A Ga atom (bonded to 4 O; 3.47 Å from the defect) at interstitial H (charge -1; as a hydroxyl; nearest metals In at 2.6 Å, In at 2.6 Å, In at 2.7 Å, Ga at 2.8 Å and Ga at 2.9 Å) in a-InGaO (In:Ga = 3:1) was studied in HSE06 on r2SCAN geometries (remark: such values missed their lab check; a learned potential made the glass; it may ionize in a larger cell; metals trap two of the electrons, and in HSE06 such forms are almost never as stable as charge +1), where its ⁷¹Ga quadrupolar coupling constant C_Q equals 20.3 MHz.

Within r2SCAN+rVV10, 1,3-dimethylimidazol-2-ylidene adsorbed on hydroxylated anatase TiO2(001), with 4.7 terminal OH per nm² (coverage 0.78 per nm², reacted: C5H9N2 (with H from the surface, unbound)) (remark: not checked against measurements; the real surface's reconstruction is left out; other products may be lower) is found to have a reactive adsorption energy relative to the gas-phase molecule (negative = exothermic) of -2.27 eV.

Within r2SCAN+rVV10, the etch step *HfBr3 + HBr(g) → *HfBr3-Br + H (on 1 O) (HBr splitting its H-Br bond; once the site has reacted with 3 HBr) on uncovered amorphous HfO2 surface (cell area 1.19 nm²) (remark: one patch of a glass that a learned potential made; the saddle covers only a later part of the step; the saddle may be that of another motion) is found to have a ΔZPE‡ (relative to the start of the reaction path) of -0.01 eV and a ZPE correction to the transition-state energy (vs. separated reactants) of 0.11 eV.

the aqueous equilibrium [ZnCl3(H2O)]⁻ + Cl⁻ ⇌ [ZnCl4]²⁻ + H2O was studied in ωB97M-V/SMD//B3LYP-D4 with 12 explicit outer waters plus a DLPNO-CCSD(T) correction found without them (remark: the same calculation in ωB97M-V/SMD missed its lab check; the method's mean absolute error on like measurements is 2.3 log units), where its base-10 logarithm of the binding constant K at 25 °C equals -1.3.

An O atom (bonded to 1 In and 3 Zn; 3.19 Å from the defect) at an O vacancy holding two H (charge +2; as one H on metal and a hydroxyl; the missing O was bonded to 2 In and 2 Ga; nearest metals Ga at 1.8 Å, Ga at 2.2 Å, In at 2.4 Å, In at 2.5 Å and Zn at 3.5 Å) in amorphous phase of In-Ga-Zn-O with 4:2:3 cation stoichiometry was studied in HSE06 on r2SCAN geometries (remark: such values missed their lab check; a learned potential made the glass), where its ¹⁷O quadrupolar coupling constant C_Q equals -2.06 MHz.

Within r2SCAN molecular dynamics, one impact of a neutral 6.8 eV Xe atom on bare Pt(111) (incident at 30° from the normal, on a line that passes 1.73 Å from Pt at the top and 1.21 Å from Pt at the top, slab at 0 K, depths below the host's highest atom, negative above it) (remark: one trajectory, not a mean) is found to have a potential energy change at 383.4 fs of 1.12 eV.

Within r2SCAN+rVV10 on rescaled rev-vdW-DF2 geometries, the CoSi(100) slab with one Cu atom substituted at the Co site 3.0 Å below its Co/Si-terminated surface (remark: the same calculation in rev-vdW-DF2 missed its lab check on pure metals; the slab may have a lower magnetic state) is found to have an E_seg (vs. equivalent site 4.3 Å deep, negative when this site is preferred) of -0.16 eV.

the gas-phase dipolar dissociation e⁻ + IrF(CO) → IrF⁻ + CO⁺ + e⁻ was studied in CCSD(T)//ωB97X-D3(BJ) (remark: not checked against measurements), where its thermodynamic energy threshold E_thr at 0 K equals 14.86 eV.

Within PBE0-D3(BJ) on r2SCAN+rVV10 geometries, one CO molecule in Si4O5N2 (amorphous) (remark: not checked against measurements; a learned potential made the glass; for the intact gas, which may also react with the glass) is found to have a median activation energy of permeability for 5 model cells (peak of the lowest-barrier path across the glass, gas-phase reference) of 1.64 eV.

Within B3LYP-D4/C-PCM with no outer waters, aqueous [AuCl4]⁻ (square planar, singlet) is found to have a zero-point vibrational energy of 11.7 kJ/mol, a harmonic frequency ω of the symmetric stretching vibration of the bonds around Au of 321 cm-1 and a coordination number of the Au center of 4.

Within RPBE + defect scattering theory, Ni on the Al site (NiAl) in NiAl in Pm-3m, cubic (remark: not checked against measurements) is found to have a specific residual resistivity (dilute limit) of 3.66 μΩ cm per at.%.

Within ωB97X-D3(BJ), gaseous InCl(NH2)⁺ (singlet, cation of: amidochloroindium) is found to have a zero-point energy of 0.715 eV, a harmonic frequency of the softest vibrational mode of 124 cm-1 and a highest vibrational frequency in the harmonic approximation of 3637 cm-1.

a regular Hf-O bond near the interface of HfO2/nitrided SiO2 on Si(001) (1.1 Å into the amorphous SiO2 from interface 2, the first interface of SiO2 with HfO2, total charge 0, reaction: Hf-O + H2 → Hf-H + H-O) was studied in RPBE (remark: one path at one site in one model; the bonds that change differ from those named; an end point may not be fully relaxed; not checked against measurements), where its forward barrier height equals 2.55 eV, its barrier height for the reverse reaction equals 0.67 eV and its total-energy change from initial to final state equals 1.88 eV.

Zr4Al3 in P6/mmm, hexagonal (exactly stoichiometric) was studied in PBEsol + transition-state theory with r2SCAN vibrations (remark: the same calculation in r2SCAN missed its lab check on diffusion in compounds; leaves out a mechanism that could be faster; a lower path may exist), where its activation energy for net-transport (non-tracer) diffusion of Al in the basal plane at 300 °C equals 3.09 eV, its common logarithm of the basal-plane net-transport diffusivity (not the tracer value) of aluminum in cm²/s at 100 °C equals -43.1, its common logarithm of the basal-plane net-transport diffusivity (not the tracer value) of aluminum in cm²/s at 300 °C equals -28.5 and its common logarithm of the basal-plane net-transport diffusivity (not the tracer value) of aluminum in cm²/s at 400 °C equals -24.5.

YAlGe in Cmcm, orthorhombic (r2SCAN-relaxed structure, a < c < b) was studied in r2SCAN+SOC + Boltzmann transport with a constant relaxation time (remark: the same calculation in r2SCAN missed its lab check on Hall coefficients for a constant mean free path; a component's sign depends on the scattering that is assumed; so anisotropic that a polycrystal's value can lie far from the mean), where its ordinary Hall coefficient for B ∥ a and ω_cτ ≪ 1 at 295 K (R_H < 0 for electrons) equals -1.04 ×10⁻¹⁰ m³/C, its ordinary Hall coefficient for B ∥ b and ω_cτ ≪ 1 at 295 K (R_H < 0 for electrons) equals -3.86 ×10⁻¹⁰ m³/C, its initial slope dρ_H/dB of the ordinary Hall resistivity at 295 K for B ∥ c (negative if electron-like) equals 7.01 ×10⁻¹⁰ m³/C and its ordinary ⟨R_H⟩ (295 K, B → 0, orientation average) equals 0.704 ×10⁻¹⁰ m³/C.

gaseous Al(C2H5)2Br (10 Pa in 100 Pa N2) was studied in unimolecular rate theory on ωB97M-V//PBE0-D3(BJ) (remark: this method missed its lab check on main-group rates), where its log10(k_tot/s⁻¹) for one-step unimolecular decomposition at 100 °C equals -7.1, its log10(k_tot/s⁻¹) for one-step unimolecular decomposition at 200 °C equals -2.8, its log10(k_tot/s⁻¹) for one-step unimolecular decomposition at 300 °C equals 0.0, its log10(k_tot/s⁻¹) for one-step unimolecular decomposition at 400 °C equals 2.0 and its temperature for a total one-step unimolecular decomposition rate of 0.01 s⁻¹ equals 225 °C.

adsorbed PF3 on Rh(111) with preadsorbed CN at 2.0 per nm² (A = 1.01 nm²) was studied in rev-vdW-DF2, where its Bader charge on the adsorbate (net) equals 0.11 e, its adsorption-induced work function shift Δφ equals -0.01 eV and its harmonic ν_max of the adsorbate equals 834 cm-1.

the gas-phase reaction TiCl3(dmae) → TiCl3 + dmae (dmae: 2-dimethylaminoethoxo) was studied in ωB97M-V//PBE0-D3(BJ) (remark: not checked against measurements; unsure, as CCSD(T) disagrees), where its bond dissociation energy at 298 K (as an enthalpy) equals 410.1 kJ/mol, its reaction Gibbs free energy at 298 K and 1 bar equals 346 kJ/mol, its reaction Gibbs free energy at 500 K and 1 bar equals 302 kJ/mol and its reaction Gibbs free energy at 700 K and 1 bar equals 260 kJ/mol.

paolovite (Pd2Sn) (geometry optimized at the r²SCAN level, axis convention b < a < c) was studied in r2SCAN + Boltzmann transport with a constant mean free path (remark: not checked against measurements), where its three-axis-averaged transverse orbital Δρ/ρ(0) at Bℓ = 100 T nm (ℓ the mean free path) equals 2.1 %, its three-axis-averaged transverse orbital Δρ/ρ(0) at Bℓ = 1000 T nm (ℓ the mean free path) equals 38 %, its longitudinal orbital MR (three-axis average, field × mean free path = 100 T nm) equals 1.5 % and its longitudinal orbital MR (three-axis average, field × mean free path = 1000 T nm) equals 26 %.

The reaction [C2H3O2]H* + HfCl4 → [C2H3O2]HfCl3* + HCl at a full inhibitor layer of acetic acid (bound by AcOH + OH* → C2H3O2* + H2O; 3.9 per nm²) on a-Ta2O5 with a surface OH coverage of 4.7 per nm² (supercell area of 1.27 nm²) was studied in HSE06-D3(BJ)//r2SCAN+rVV10 (remark: not checked against measurements; an unconfirmed saddle; one patch of a glass that a learned potential made; the slab has a lower form), where its apparent barrier (transition state vs. separated reactants) equals -0.49 eV and its energy barrier with respect to the adsorbed state equals 1.47 eV.

Within r²SCAN, ZrO2:Ca (Pca2₁, 3.12% cation-site substitution, 1.56% of O sites vacant for charge balance) (biaxially strained (-3%) (001) film, single Zr31CaO63 SQS, coherent polarization reversal, O-crossing path through Pbcm (cation planes traversed)) (remark: the same calculation in r2SCAN+rVV10 missed its lab check; real films switch at far lower fields) is found to have an E_c,int from the path's maximum slope, forward direction of 15.8 MV/cm and an intrinsic switching field from the maximum slope of the energy path, backward of 17.1 MV/cm.

F-doped tetragonal PbTiO3 (F on the O site at a head-to-tail 90° (101) domain wall) (charge state +1, defect at fractional coordinates (0.5, 0.5, 0) of the nonpolar parent cell, one defect per 89 Å² of domain wall) was studied in PBEsol on r2SCAN+rVV10 geometries (remark: not checked against measurements; the periodic cell distorts the wall's potential step; uncorrected for its images' field, which can attract the wall), where its E_bind (defect–wall, positive when attractive) equals 0.188 eV and its absolute energy difference between the two domains equals 0.030 eV.

Within r²SCAN, H_i defect in amorphous In-Ga-Zn oxide, cation ratio In:Ga:Zn = 1:2:1 (averaged over O sites with 1 Ga + 2 Zn neighbours) (remark: a learned potential made the glass; not checked against measurements) is found to have an energy referenced to the average over O sites, charge +1 of -0.26 eV.

Within optB88-vdW//rev-vdW-DF2, the reaction Ru(Me-amd)2(CO)2* → Ru(CH3NC(CH3)NCH2)(Me-amd)(CO)2* + H* on Ru(10-11) (Me-amd: N,N'-dimethylacetamidinate) (remark: this method puts whole depositions too far uphill) is found to have a ΔE_rxn (species adsorbed separately) of -0.41 eV.

dissociation of adsorbed CH3C(CH2)(CH3)N into CH3C(CH2)CH3* and N* on Si-terminated Mo5Si3(110) was studied in rev-vdW-DF2, where its breaking C-N bond distance at the TS equals 2.49 Å, its magnitude of the TS imaginary frequency with the slab atoms held fixed equals 139 cm-1, its q_Bader(ads) at the TS equals -1.62 e and its ZPE correction to E_a,fwd equals -0.08 eV.

LiMg2Tl in Fm-3m, cubic (r2SCAN lattice parameters and atomic positions) was studied in GGA-PBEsol (remark: the lattice has imaginary phonons at 295 K in one or more functionals), where its mean Fermi velocity v_F equals 8.16 ×10⁵ m/s.

C substituting for O next to F substituting for O (CO–FO) in beta-Ga2O3 (charge 0, spin 1/2, on the O site with 3 Ga at a mean 1.91 Å and the O site with 3 Ga at a mean 1.87 Å, about C1 symmetry, nucleus: Ga with 1 C at 1.88 Å and 3 O at 1.92 to 1.99 Å, 1.88 Å from the atom with the most spin) was studied in DD-PBE0 on HSE06 geometries (remark: this charge is never the stable one; the isotropic part lacks core polarization), where its isotropic hyperfine parameter a(⁶⁹Ga) equals -251 MHz and its axial hyperfine coupling constant b of ⁶⁹Ga (with A∥ = a + 2b) equals 7.38 MHz.

The band of the Si-Si stretch of SiH3 bonded to Si (mixed with the motion of the slab's own bonds; one mode per cell) at the reacting site after the step Si2H6(g) → SiH3* + SiH3* (at the two atoms of one dimer (bare Si and bare Ge)) on otherwise H-covered Si(001)-2×1 (2.4 nm² cell) was studied in GGA-PBEsol (remark: the product may have lower forms), where its harmonic vibrational frequency equals 450 cm-1.

Within transition-state theory on r2SCAN+rVV10, the reaction Si-Si + HF → Si-F + H-Si of one molecule with one Si-Si bond in a-SiC:H (42 at.% H, Si40C44H60) (one typical site, d(Si–Si) = 2.21 Å, attacked Si coordination 1 H + 2 C + 1 Si, leaving Si coordination 3 C + 1 Si, angles to the bond at the leaving atom 88°, 100°, 115°) (remark: not checked against measurements; the glass is a bond-switching model; other bonds change too; the attacked bond doesn't fully break; no tunnelling or back reaction) is found to have a log10 of the pre-exponential factor in s⁻¹ at 900 °C, including the zero-point contribution of 12.9.

Within r²SCAN, an O atom (neighbours Ga at 1.91 Å (which has 4 O), Ga at 1.92 Å (4 O), In at 2.12 Å (5 O); 1.93 Å from the defect) at an O vacancy (charge +1; the missing O was bonded to 1 In and 2 Ga; nearest metals Ga at 1.6 Å, Ga at 1.7 Å, In at 2.6 Å, Ga at 3.3 Å and In at 3.7 Å) in a-InGaO (In:Ga = 1:5) (remark: not checked against measurements; a learned potential made the glass; this form is never the stable one in HSE06) is found to have an oxygen-17 isotropic hyperfine coupling (HFC) of -81.0 MHz, a ¹⁷O HFC tensor principal value of least magnitude of -71.7 MHz, an intermediate-magnitude ¹⁷O A-tensor principal component of -71.9 MHz and a principal value of A(¹⁷O) with the largest magnitude of -99.3 MHz.

Within HSE06-D3(BJ)//r2SCAN+rVV10, the reaction [C5H7O2]* + MoO2Cl2 → Cl* + [C5H7O2]MoO2Cl* at a full inhibitor layer of acetylacetone (enol) (bound by Hacac + OH* → C5H7O2* + H2O; 3.0 per nm²) on hydroxylated m-ZrO2(-111) with 4.5 bridging OH/nm² (supercell area of 1.33 nm²) (remark: not checked against measurements) is found to have a ΔE, separated reactants → adsorbed products of -0.64 eV.

Within transition-state theory with Eckart tunneling on CCSD(T)//ωB97X-D3(BJ), the gas-phase oxygen atom transfer (OAT) reaction of MoOCl4 with CO forming MoCl4 and CO2 (remark: the same calculation in ωB97M-V missed its lab check on rates; needs a change of spin, so may be far slower; a far lower saddle may exist; its basis overbinds saddles with such heavy atoms, so the barrier is probably too low) is found to have a singlet-channel log₁₀[k_∞(100 °C)/(cm³ molecule⁻¹ s⁻¹)] of -37.3, a singlet-channel log₁₀[k_∞(200 °C)/(cm³ molecule⁻¹ s⁻¹)] of -32.3, a singlet-channel log₁₀[k_∞(300 °C)/(cm³ molecule⁻¹ s⁻¹)] of -29.0 and a singlet-channel log₁₀[k_∞(400 °C)/(cm³ molecule⁻¹ s⁻¹)] of -26.7.